Simulation summary

Formula	Space group	Functional	Remark	Formation energy from the elements [eV per atom]
ScZrBi	I4/mmm	DFT (PBEsol)	-	-0.6
Zr4AlSn	I422	SCAN	doubtful: it includes the strain energy of another functional's geometry	-0.5